We ran HSE06 on RbPdPb in F-43m and found that its theoretical band gap is 0.00 eV.
We ran r2SCAN+U on Na2Mn2Cl3F3 in R32 and found that its theoretical band gap is 4.39 eV.